Calculated properties

Task: estimate the r2SCAN on r2SCAN+rVV10 geometries result for an O atom (bonded to C, and to Al of the surface; O-C 1.24 Å, O-surface Al 1.95 Å) of intact adsorbed dicobalt hexacarbonyl tert-butylacetylene on pristine (0001) facet of α-phase Al2O3 (adsorbate coverage of 0.73 per nm²) (remark: a bond of the surface opens).
Answer: O Bader charge (ground state) -1.30 e

Task: estimate the r2SCAN result for a La–H defect pair (La_Zr–H_i) in monoclinic ZrO2 (charge 0, atom: O with 1 H at 0.98 Å, 2 Zr at 2.20 Å, 1 La at 2.46 Å and 1 O at 2.55 Å, 1.0 Å from the defect).
Answer: net Bader charge on O in the ground state -1.38 e and change in O Bader charge relative to the perfect crystal -0.08 e

Task: estimate the r2SCAN result for Sr on Hf's site next to Sr on Hf's site in HfZrO4 in Pc (polar orthorhombic phase, Hf and Zr in alternate (001) planes, charge -2).
Answer: Q_O (Bader, single atom at r = 3.0 Å from the defect centre) -1.31 e, Q_O (Bader, single atom at r = 3.1 Å from the defect centre) -1.34 e, Q_Zr (Bader, single atom at r = 3.1 Å from the defect centre) 2.63 e, Q_O (Bader, single atom at r = 3.5 Å from the defect centre) -1.36 e, Q_O (Bader, single atom at r = 3.6 Å from the defect centre) -1.32 e and Q_O (Bader, single atom at r = 3.9 Å from the defect centre) -1.33 e

Task: estimate the r2SCAN on r2SCAN+rVV10 geometries result for a surface O atom (bonded to Ga, and to Zr of the adsorbate; 1.1 Å above the adsorbate-free surface's top heavy atom) beside reacted ZrCl4 (split into Cl3Zr (on Ga and O) and Cl (on Ga)) on pristine (010) facet of β-phase Ga2O3 (adsorbate coverage of 0.73 per nm²) (remark: the surface is metastable, as it has a lower form; other products may be lower).
Answer: O Bader charge (ground state) -1.17 e and final-state partial charge on O from Bader analysis, including the charge of the core hole -0.72 e

Q: What does r2SCAN on r2SCAN+rVV10 geometries give for a surface O atom (bonded to H and 2 La, and to Hf of the adsorbate; 0.1 Å above the adsorbate-free surface's top heavy atom) beside intact adsorbed HfCl4 on hydroxylated (0001) surface of hexagonal La2O3 with 10.0 OH groups per nm² (adsorbate coverage of 0.83 per nm²) (remark: one of several forms of this termination; the surface is metastable, as it has a lower form; a bond of the surface opens)?
A: The O Bader charge (ground state) is -1.36 e.

Q: What does r2SCAN give for an Os-for-Hf substitution (Os_Hf) in monoclinic HfO2 (charge -2, atom: O with 3 Hf at 2.06 to 2.11 Å, 2.9 Å from the defect)?
A: The net Bader charge on O in the ground state is -1.30 e and the change in O Bader charge relative to the perfect crystal is 0.05 e.